Formula, Method, Remark, D(0 K) [eV]
Br⁻ + AlCl2 dissociation channel of isolated AlCl2Br⁻, ωB97M-V//ωB97X-D3(BJ), not checked against measurements, 2.31